Computed values

Crystal  Space group  Case  Method  Remark  Result
hexagonal SiC (silicon carbide)  P63mc  Ti_Si at an a-type edge threading dislocation, polytype 4H, 1/3⟨11-20⟩(1-100) slip system, ξ = [0001], minimum-energy core among those found, linear defect density of 1 per 10.1 Å  HSE06 on r2SCAN geometries  the same calculation in r2SCAN missed its lab check in Si; may not be converged with the cell's size; a better reconstructed core would probably bind less  binding energy to the dislocation (positive = attractive) at a Fermi level 0.97 eV above the VBM 2.60 eV; binding energy to the dislocation (positive = attractive) at a Fermi level 1.89 eV above the VBM 2.75 eV
cubic GaAs (gallium arsenide)  F-43m  Te on As's site at the Ga core of the perfect 60° dislocation, Burgers vector 1/2⟨110⟩, line along ⟨110⟩, glide plane (111), core structure: glide set, with a 5/7 ring and a single period, one defect per 16.0 Å of line  r²SCAN  this method missed its lab check in Si; includes the potential of a charged line, which depends on the cell  defect–dislocation binding energy for q = +1, positive for attraction 0.33 eV
Si  Fd-3m  interstitial Ge at the 90° Shockley partial, Burgers vector 1/6⟨112⟩, line along ⟨110⟩, glide plane (111), core structure: glide set, with the double-period reconstruction, one defect per 15.4 Å of line  HSE06 on r2SCAN geometries  the same calculation in r2SCAN missed its lab check; the core shifts or is rebuilt, so it depends on the defects' spacing  binding energy to the dislocation (positive = attractive) at a Fermi level 0.09 eV above the VBM 1.50 eV; binding energy to the dislocation (positive = attractive) at a Fermi level 0.97 eV above the VBM 2.31 eV
hexagonal GaN (gallium nitride)  P63mc  Fe_Ga at an a-type edge threading dislocation, Burgers vector 1/3⟨11-20⟩, line along [0001], glide plane (1-100), core structure: 8 ring, one defect per 10.4 Å of line  HSE06 on r2SCAN geometries  the same calculation in r2SCAN missed its lab check in Si  binding energy to the dislocation (positive = attractive) at a Fermi level 0.65 eV above the VBM 0.69 eV; binding energy to the dislocation (positive = attractive) at a Fermi level 2.84 eV above the VBM 1.21 eV
cubic InP (indium phosphide)  F-43m  beryllium interstitial at the In-core 30-degree Shockley partial, Burgers vector 1/6⟨112⟩, line along ⟨110⟩, glide plane (111), core structure: glide set, with its core atoms paired along the line, one defect per 16.7 Å of line  r²SCAN  this method missed its lab check in Si; the core shifts or is rebuilt, so it depends on the defects' spacing; includes the potential of a charged line, which depends on the cell  binding energy to the dislocation (positive = attractive) at a Fermi level 0.56 eV above the VBM 1.11 eV; binding energy to the dislocation (positive = attractive) at a Fermi level 1.01 eV above the VBM 1.49 eV
cubic BP (boron phosphide)  F-43m  In substituting for B at the B core of a 30° Shockley partial, Burgers vector 1/6⟨112⟩, line along ⟨110⟩, glide plane (111), core structure: glide set, with its core atoms paired along the line, one defect per 12.8 Å of line  r²SCAN  this method missed its lab check in Si  binding energy to the dislocation (positive = attractive) at a Fermi level 0.15 eV above the VBM 1.27 eV; binding energy to the dislocation (positive = attractive) at a Fermi level 1.15 eV above the VBM 1.27 eV
cubic W (tungsten)  Im-3m  Ar_W at the 71° mixed 1/2⟨111⟩ dislocation, 1/2⟨111⟩(110) slip system, dislocation line along ⟨111⟩, one defect every 8.2 Å along the dislocation  r2SCAN on PBEsol geometries  this method missed its lab check  defect–dislocation interaction energy, with attraction counted as positive 2.77 eV
cubic Mo (molybdenum)  Im-3m  Ir_Mo at the 71° mixed 1/2⟨111⟩ dislocation, 1/2⟨111⟩(110) slip system, dislocation line along ⟨111⟩, one defect every 8.1 Å along the dislocation  r2SCAN on PBEsol geometries  this method missed its lab check in other metals  defect–dislocation interaction energy, with attraction counted as positive 0.88 eV
cubic Ge (germanium)  Fd-3m  O interstitial at the 90° Shockley partial dislocation, Burgers vector 1/6⟨112⟩, line along ⟨110⟩, glide plane (111), core structure: glide set, with the single-period reconstruction, one defect per 16.1 Å of line  HSE06 on r2SCAN geometries  the same calculation in r2SCAN missed its lab check in Si; an electronic state is unsure  binding energy to the dislocation (positive = attractive) at a Fermi level 0.04 eV above the VBM 0.91 eV; binding energy to the dislocation (positive = attractive) at a Fermi level 0.61 eV above the VBM 0.91 eV
cubic AlAs (aluminum arsenide)  F-43m  Fe substituting for Al at the Al core of a 30° Shockley partial, Burgers vector 1/6⟨112⟩, line along ⟨110⟩, glide plane (111), core structure: glide set, with its core atoms paired along the line, one defect per 16.1 Å of line  r²SCAN  this method missed its lab check in Si; includes the potential of a charged line, which depends on the cell  binding energy to the dislocation (positive = attractive) at a Fermi level 0.69 eV above the VBM 0.79 eV; binding energy to the dislocation (positive = attractive) at a Fermi level 1.4 eV above the VBM 0.10 eV
cubic BAs (boron arsenide)  F-43m  Ge substituting for B at the B core of a 90° Shockley partial, Burgers vector 1/6⟨112⟩, line along ⟨110⟩, glide plane (111), core structure: glide set, with the double-period reconstruction, one defect per 13.5 Å of line  HSE06 on r2SCAN geometries  the same calculation in r2SCAN missed its lab check in Si; includes the potential of a charged line, which depends on the cell  defect–dislocation binding energy for q = +1, positive for attraction 1.62 eV
hexagonal AlN (aluminum nitride)  P63mc  Al-site Fe at an a+c mixed threading dislocation (TMD), 1/3⟨11-23⟩ dislocation on (1-100), line parallel to [0001], energetically preferred core among those found, defect–defect distance along the line 10.0 Å  HSE06 on r2SCAN geometries  the same calculation in r2SCAN missed its lab check in Si; may not be converged with the cell's size  binding energy to the dislocation (positive = attractive) for a mid-gap Fermi level, charge state -1 at the core and 0 in the bulk 0.96 eV; defect–dislocation binding energy for q = +1, positive for attraction 2.13 eV; defect–dislocation binding energy for q = 0, positive for attraction 0.87 eV; defect–dislocation binding energy for q = -1, positive for attraction 1.52 eV